Computed values

crystal; case; method; remark; electron-impact TICS at 100 eV [Å²]; electron-impact TICS at 200 eV [Å²]; electron-impact TICS at 500 eV [Å²]; electron-impact TICS at 1000 eV [Å²]
gaseous AlBr3; name: aluminium tribromide; binary-encounter-Bethe (BEB) theory on G0W0 levels//ωB97X-D3(BJ); not checked against measurements; 13.9; 10.3; 5.68; 3.36
gaseous SrF2; name: strontium difluoride; binary-encounter-Bethe (BEB) theory on G0W0 levels//ωB97X-D3(BJ); not checked against measurements; 6.05; 5.20; 3.29; 2.05
gaseous SnH3(vinyl); name: trihydrido(vinyl)tin; binary-encounter-Bethe (BEB) theory on G0W0 levels//ωB97X-D3(BJ); not checked against measurements; 9.90; 7.45; 4.19; 2.50
gaseous ZnCl(OSiH3); name: chloro(siloxo)zinc; binary-encounter-Bethe (BEB) theory on G0W0 levels//ωB97X-D3(BJ); not checked against measurements; 11.3; 9.44; 5.92; 3.73
gaseous CrO2(OH)(OtBu); name: (tert-butoxo)(hydroxo)dioxochromium; binary-encounter-Bethe (BEB) theory on G0W0 levels//ωB97X-D3(BJ); not checked against measurements; 20.9; 17.6; 10.8; 6.70
gaseous SiH3Me; name: methylsilane; binary-encounter-Bethe (BEB) theory on G0W0 levels//ωB97X-D3(BJ); not checked against measurements; 7.30; 5.52; 3.11; 1.85
gaseous SiFClBr2; name: dibromochlorofluorosilane; binary-encounter-Bethe (BEB) theory on G0W0 levels//ωB97X-D3(BJ); not checked against measurements; 14.0; 10.9; 6.31; 3.80